- tetragonal PbTiO₃ with K replacing Pb at the 180° domain wall on (100), strained to match SrTiO₃ in a and b, defect carrying charge -1 at (0, 0, 0) in units of the non-polar parent's lattice vectors, sheet density of one defect per 65 Å² of wall: r2SCAN+rVV10 min. K bond length (most stable DW site) 2.77 angstrom, Bader charge of K at its most stable site at the domain wall 0.83 e, shortest K bond length in the preferred domain 2.76 angstrom, K Bader charge in the more stable domain 0.83 e